Computed values

According to r2SCAN+rVV10, the reaction O-H* + MoO2Br2 → O-MoO2Br* + HBr on TiN(111) covered by a complete O layer continuing the N sublattice, with H on one third of the O atoms (0.93 nm² cell) (remark: a structure isn't fully relaxed) has a length of the new Mo-O bond in the product of 1.91 Å.
At the r2SCAN+rVV10 level, the reaction O-H* + MoCp2H2 → O-MoH2(C5H5)* + CpH (MoCp2H2 = bis(cyclopentadienyl)dihydridomolybdenum) on a-Al2O3 slab with 7.2 surface OH per nm² (1.11 nm² cell) (remark: one patch of a glass that a learned potential made; the slab has a lower form) shows a length of the new Mo-O bond in the product of 1.80 Å.
At the r2SCAN+rVV10 level, the reaction MoCl5 → MoCl4* + Cl* (opening one of the surface's Si-O bonds) on dehydrated amorphous SiO2 with 1.4 free OH groups per nm² and strained, exposed Si atoms (1.45 nm² cell) (remark: one patch of a glass that a learned potential made; the slab has a lower form) shows a length of the new Mo-O bond in the product of 1.80 Å and a length of the new Cl-Si bond in the product of 2.03 Å.
At the r2SCAN+rVV10 level, the reaction O-H* + MoO2Cl2 → O-MoO2Cl* + HCl on wurtzite CoO(0001) with 5.7 bridging OH per nm² (a model of native cobalt oxide) (1.40 nm² cell) (remark: other bonds change too) shows a length of the new Mo-O bond in the product of 1.80 Å.